DFT results

According to transition-state theory on rev-vdW-DF2//r2SCAN+rVV10, the reaction O-[C5H13O2Si]* + MoCl5 → O-MoCl4* + [C5H13O2Si]Cl at a full inhibitor layer of trimethoxy(propyl)silane (bound by Si(nPr)(OMe)3 + H* → SiC5H13O2* + CH4O; 2.8 per nm²) on amorphous SiO2 with 4.1 OH per nm² (1.45 nm² cell, gas at 10 Pa) (remark: not checked against measurements; an unconfirmed saddle; one patch of a glass that a learned potential made; the separated products may be too high; the slab has a lower form; with estimated vibrations) has a log10 of the net rate per site in s⁻¹, ignoring competing reactions (250 °C) of -19.6, a log10 of the net rate per site in s⁻¹, ignoring competing reactions (400 °C) of -15.4 and a log10 of the net rate per site in s⁻¹, ignoring competing reactions (550 °C) of -12.7.
At the r2SCAN with half a core hole level, an O atom (neighbours Ga at 1.87 Å (which has 4 O), Zn at 2.01 Å (5 O), Zn at 2.02 Å (4 O), Zn at 2.09 Å (4 O)) in a-InGaZnO (In:Ga:Zn = 1:1:4) (defect-free, quenched sample 3, 1 eV broadening, energy scale calibrated to ZnO's measured peak) (remark: such values missed their lab check; a learned potential made the glass) shows an onset of the O K-edge absorption (where the cross-section reaches 0.25 Mb) of 532.44 eV, a centroid of the O K-edge absorption (over 528 to 548 eV) of 538.97 eV, a peak energy of the O K-edge absorption (1st of 3 peaks) of 534.6 eV, a peak energy of the O K-edge absorption (2nd of 3 peaks) of 539.2 eV and a peak energy of the O K-edge absorption (3rd of 3 peaks) of 541.9 eV.
At the rev-vdW-DF2 level, the reaction AlH3(N(CH3)3)* → AlH3* + N(CH3)3* on Ir(111) precovered with 11.6 Al per nm² (1.03 nm² cell) (remark: this method missed its lab check on clean surfaces' barriers; the barrier may be too high, as the path starts above the reactants' lowest state; the saddle has no imaginary mode on a rigid slab; the search may have missed a lower arrangement of the layer) shows an energy of the transition state relative to the gas-phase reactant of -0.97 eV.
According to LDA on r2SCAN+rVV10 geometries, a free-standing Hf₀.₅Zr₀.₅O₂ slab (parent phase: polar orthorhombic Pca21, orientation: (101), cation layers: 8) (polar axis c, Hf and Zr in alternate planes, with 3 × (O replaced by NH) on each face per 37 Å² cell) (remark: not checked against measurements; it may have no barrier to the lower form; sensitive to the arrangement of H; only metastable) has a vacuum level at the polarization's positive face minus that at its negative face of -1.62 eV.
At the scalar-relativistic r2SCAN level, a two-atom system of uncharged V and Lu in free space (lowest electronic state found) shows an energy of the next electron configuration found above the lowest (0.45 Å apart) of 0.99 eV, an energy of the next electron configuration found above the lowest (0.5 Å apart) of 0.89 eV, an energy of the next electron configuration found above the lowest (0.7 Å apart) of 0.37 eV, an energy of the next electron configuration found above the lowest (0.8 Å apart) of 0.73 eV, an energy of the next electron configuration found above the lowest (0.9 Å apart) of 0.94 eV and an energy of the next electron configuration found above the lowest (1 Å apart) of 0.98 eV.
At the ωB97M-V//ωB97X-D3(BJ) level, the reactant complex of the gas-phase abstraction Ga(C2H5)3 + H → Ga(C2H4)(C2H5)2 + H2 (doublet) (remark: not checked against measurements) shows an enthalpy at 298 K relative to the separated reactants of -74.3 kJ/mol.
According to HSE06 on r2SCAN geometries, glide on (111) with slip vector 1/6[11-2] in indium arsenide InAs (F-43m) (in the glide set, with 10×10²⁰ free holes per cm³) (remark: not checked against measurements; the cell has little or no gap) has a unstable stacking fault energy (relaxed only along the normal) of 819 mJ/m² and a fault energy after the whole slip (relaxed only along the normal) of 23.7 mJ/m².
At the PBEsol on HSE06 geometries level, a complex of N replacing C and a Si-site vacancy in 4H-SiC (4H polytype, charge 0, spin 3/2, on the hexagonal site of C and the quasi-cubic site of Si, about Cs symmetry, nucleus: C with 4 Si at 1.88 to 1.91 Å, 2.92 Å from the atom with the most spin, mean of 2 alike) (remark: a state with opposed spins is lower; not HSE06's ground state) shows an isotropic ¹³C hyperfine coupling a of 6.12 MHz, an axial ¹³C hyperfine coupling b (A∥ = a + 2b) of 1.70 MHz and a net spin on the atom (in its Voronoi cell) of 0.049 electrons.
According to transition-state theory on r2SCAN+rVV10, the reaction O-[C4H12NSi]* + TiCl4 → O-TiCl3* + [C4H12NSi]Cl* at a full inhibitor layer of bis(dimethylamino)dimethylsilane (bound by SiMe2(NMe2)2 + H* → SiC4H12N* + C2H7N; 2.0 per nm²), less one molecule per cell, on amorphous TiO₂ surface with an OH density of 4.1 nm⁻² (1.46 nm² cell, gas at 10 Pa) (remark: not checked against measurements; one patch of a glass that a learned potential made; the product can fall back, so it assumes a further step that takes 1 s; with estimated vibrations) has a log10 of the net rate per site in s⁻¹, ignoring competing reactions (150 °C) of -3.2, a log10 of the net rate per site in s⁻¹, ignoring competing reactions (250 °C) of -5.0 and a log10 of the net rate per site in s⁻¹, ignoring competing reactions (350 °C) of -6.3.
According to r2SCAN, Rh replacing Ga in wurtzite GaN (net spin 0 μB at charge +2 and 1 μB at charge +1) (remark: such values missed their lab check) has an emission width at 0 K (electron capture at charge +2) of 0.40 eV.
According to transition-state theory on rev-vdW-DF2//r2SCAN+rVV10 (no better than guessing on published processes), the initial uptake of MoCl5 after the inhibitor butylphosphonic acid (100 Pa; a full layer wherever it stays) on Si(100)-(2×1):H with one H per dimer atom versus amorphous SiO₂ with 4.1 OH nm⁻² (precursor at 10 Pa) (remark: this method missed its lab check on sticking probabilities; first steps on ideal surfaces, not a film's selectivity; one patch of a glass that a learned potential made; the slab has a lower form; this approach missed its lab check on selectivity; uptake on SiO2 is rough) has a log10 of the uptake rate on H-terminated Si over that on SiO2 (250 °C) of 0.8, a log10 of the uptake rate on H-terminated Si over that on SiO2 (400 °C) of 0.7 and a log10 of the uptake rate on H-terminated Si over that on SiO2 (550 °C) of 0.7.
At the LAK on r2SCAN geometries level, an In atom (bonded to 4 O; to 5 O without the defect; 2.91 Å from the defect) at an O vacancy (charge 0; the missing O was bonded to 3 In and 1 Zn; nearest metals In at 1.8 Å, Zn at 1.8 Å, In at 2.2 Å, In at 2.9 Å and Zn at 3.7 Å) in amorphous In-Ga-Zn oxide (In:Ga:Zn = 1:1:2) (remark: such values missed their lab check, which had only other elements; a learned potential made the glass) shows a quadrupole coupling C_Q of ¹¹⁵In of -389 MHz.
At the r2SCAN+rVV10//rev-vdW-DF2 level, an adlayer of atomic N on Si-terminated hexagonal MoSi2(10-11) (1.07 nm² cell) (remark: not checked against measurements) shows a mean formation energy per adsorbate (0.9 per nm², against N2(g)) of -0.50 eV.
At the r2SCAN+rVV10//rev-vdW-DF2 level, the reaction Rh(acac)(CO)2* → Rh(CO)2* + acac* on Rh(111) precovered with 10.2 O per nm² (1.57 nm² cell, acac: acetylacetonate) (remark: the same calculation in rev-vdW-DF2 missed its lab check on clean surfaces' barriers; a lower path may have been missed; any barrier to entering the layer is left out; the slab's lower magnetic state isn't used) shows an energy of the transition state relative to the gas-phase reactant of -1.14 eV.
According to RPBE, a cluster of 4 Ru atoms on the clean β-Mo₂N(001) surface (unreacted with the surface) (remark: the same calculation in r2SCAN+rVV10 missed its lab check; rests on an intact structure that is metastable against reacting with the surface) has an energy of the heaped or upright form less the flat-lying form of 0.38 eV.
According to ωB97M-V//ωB97X-D3(BJ), the gas-phase dissociation TiMeCl⁻ → TiMe + Cl⁻ (remark: not checked against measurements; a ground state's spin is unsure) has a dissociation energy at 0 K of 2.36 eV.
At the HISS level, O vacancy in amorphous In–Ga–O with a cation ratio In:Ga of 1:5 (180-atom sample no. 6) (remark: a learned potential made the glass; not checked against measurements; corrected for the glass's own relaxation) shows a transition level below conduction band (+2/0, between each charge's most stable site) of 0.57 eV.
According to ωB97M-V//ωB97X-D3(BJ), the gas-phase dissociation Ru(EtCp)(CO)⁻ → Ru(CO) + EtCp⁻ (remark: not checked against measurements) has a dissociation energy at 0 K of 2.98 eV.
At the HSE06 on r2SCAN geometries level, a Zn atom (bonded to 5 O; to 4 O without the defect; 3.89 Å from the defect) at interstitial H (charge -1; as H on metal; nearest metals In at 1.9 Å, In at 1.9 Å, In at 2.8 Å, Zn at 3.0 Å and Zn at 3.2 Å) in a-InGaZnO (In:Ga:Zn = 5:1:6) (remark: such values missed their lab check; a learned potential made the glass; usually not the lowest form at this charge) shows a quadrupole coupling C_Q of ⁶⁷Zn of -18.5 MHz.
At the r2SCAN+rVV10 level, the etch step *RuO + *O → RuO2(g) (the Ru is an adatom, and takes O from the terrace) on Ru(0001) + 1.0 O nm⁻² (terrace) (1.01 nm² cell) (remark: a structure isn't fully relaxed; the saddle may be that of another motion) shows a Ru-O distance at the transition state (a bond that the reaction forms) of 2.42 Å, a Ru-O distance at the transition state (a bond that the reaction breaks, shortest of 3) of 2.01 Å, a Ru-O distance at the transition state (a bond that the reaction breaks, longest of 3) of 2.16 Å and a lower bound on the transition state's imaginary frequency of 100 cm-1.
According to optB88-vdW//rev-vdW-DF2, the reaction Si(CH3)3(N(C(CH3)(NCH3))(CH3))* → Si(CH3)2(N(C(CH3)(NCH3))(CH3))* + CH3* on Cu(111) (remark: not checked against measurements) has a reaction energy (each species adsorbed separately) of 0.39 eV.
According to rev-vdW-DF2, SiN(C(CH₃)(NCH(CH₃)₂))(CH(CH₃)₂) on Co(0001) (remark: this method missed its lab check) has a formation energy (against CH4(g), NH3(g), SiH4(g) and H2(g)) of 4.67 eV.
According to rev-vdW-DF2, BCl₃/Mo(110) (remark: this method missed its lab check on binding energies) has a harmonic free energy of adsorption at 10 Pa (200 °C) of -0.91 eV, a harmonic free energy of adsorption at 10 Pa (300 °C) of -0.66 eV and a harmonic free energy of adsorption at 10 Pa (400 °C) of -0.41 eV.
According to ωB97M-V/SMD//B3LYP-D4 with 12 explicit outer waters, the complexation reaction [ZrCl₄(H₂O)₂] + Cl⁻ ⇌ [ZrCl₅(H₂O)]⁻ + H₂O in aqueous solution (remark: this method missed its lab check; the method's mean absolute error on like measurements is 1.8 log units) has a log10 of the binding constant at 25 °C of -0.7 and a standard Gibbs energy of reaction at 25 °C of 3.8 kJ/mol.
According to r2SCAN+rVV10, Sn-doped monoclinic Hf₀.₅Zr₀.₅O₂ (P21/c) with 6.25% of cation sites doped and uncompensated O vacancies on 3.12% of O sites (stress-free, one quasi-random Hf15Zr15Sn2O62 cell) has an effective coordination number of O of 3.4 and a mean bond length of O of 2.132 Å.
According to scalar-relativistic MP2, an isolated pair of neutral Si and Zn atoms (lowest electronic state found, classical scattering by the repulsive part of the potential, by centre-of-mass energy) (remark: not checked against measurements) has a momentum-transfer cross section (at 100 eV) of 2.99 Å², a momentum-transfer cross section (at 300 eV) of 1.78 Å², a momentum-transfer cross section (at 1000 eV) of 0.900 Å² and a momentum-transfer cross section (at 3000 eV) of 0.417 Å².
At the rev-vdW-DF2//r2SCAN+rVV10 level, the reaction Ge-H* + MoO2Cl2 → Ge-MoO2Cl* + HCl (ligand exchange on a hydrogen-ended surface) on Ge(100)-(2×1), with one H on each dimer atom (1.28 nm² cell) (remark: not checked against measurements) shows an adsorption energy before reaction (negative if bound) of -0.38 eV, a reaction energy (from the separated reactants to the separated products) of 0.40 eV, a reaction energy (from the separated reactants to the adsorbed products, before desorption) of 0.21 eV and a desorption energy of the gaseous product of 0.19 eV.
According to r2SCAN on HSE06 geometries, a complex of C replacing Al and N replacing O in corundum (Al₂O₃) (charge +1, spin 1/2, about C1 symmetry, nucleus: N with 1 C at 1.33 Å and 2 Al at 2.05 to 2.13 Å, part of the defect and with the most spin) (remark: this charge is never the stable one) has a quadrupole coupling eQVzz/h of ¹⁴N of -3.83 MHz and a net spin on the atom (in its Voronoi cell) of 0.576 electrons.
According to rev-vdW-DF2, the reaction AlHCl2* → AlHCl* + Cl* on Ni(111) (remark: this method puts whole depositions too far uphill) has a reaction energy (each species adsorbed separately) of -0.20 eV.
According to r2SCAN, Si (Fd-3m) doped with 1.85 at.% substitutional Ge (9.2×10²⁰ cm⁻³) (periodic array of neutral dopants, at the undoped r2SCAN lattice, no spin-orbit coupling) (remark: not checked against measurements) has a number of free carriers per dopant in the host's bands of 0.00.
At the scalar-relativistic ωB97M-V level, a two-atom system of uncharged Cr and Ni in free space (lowest electronic state found, spin-unrestricted) (remark: unlike r2SCAN's) shows a net number of unpaired spins (0.9 Å apart) of 2, a net number of unpaired spins (1.2 Å apart) of 2 and a net number of unpaired spins (2 Å apart) of 6.
At the rev-vdW-DF2 level, the reaction Ta(N(CH3)2)5(NH2)* → Ta(N(CH3)2)5(NH)* + H* on N-terminated ε-TaN(10-11) (remark: this method missed its lab check) shows an activation barrier from the adsorbed reactant of 0.85 eV.